DFT results

Q: What does HSE06 give for MgHgZn2Te4 (Amm2)?
A: The electron effective mass is 0.09 m_0.

Q: What does LDA give for Ba3GeS4 (P4/mmm)?
A: The electron effective mass is 0.27 m_0.

Task: estimate the rVV10 result for C5H4O3 (P21/c) (at 4 GPa).
Answer: electron effective mass 2.42 m_0

Task: estimate the HSE12s result for Pb4CdSnS6 (P2/m) (remark: doubtful: the gap is so narrow that the bands may be inverted).
Answer: electron effective mass 0.13 m_0

Q: What does r2SCAN give for Pb5ZnSe5Te (P3)?
A: The electron effective mass is 0.65 m_0.

Q: What does PBEsol give for LaY3Ge2Mo2O16 (C2) (remark: doubtful)?
A: The electron effective mass is 2.09 m_0.

Task: estimate the PBEsol result for Sr2Ta2O7 (Cmc21) (+1.5% uniaxial strain along [010]).
Answer: electron effective mass 0.67 m_0

Task: estimate the r²SCAN+rVV10 result for Nb2Re2S7Te (Pm).
Answer: electron effective mass 1.42 m_0

Task: estimate the PBEsol result for Cs2SnPbSe6 (P1) ((001) in-plane biaxial strain of +1%).
Answer: electron effective mass 0.48 m_0

Q: What does PBEsol give for alpha-boric oxide (P3121) (+3% [0001] uniaxial strain, lateral dimensions fixed)?
A: The electron effective mass is 1.58 m_0.

Task: estimate the LDA result for RbRhSe2 (R-3m).
Answer: electron effective mass 0.25 m_0

Q: What does mTASK give for Cs3H2F (Immm) (remark: doubtful)?
A: The electron effective mass is 0.77 m_0.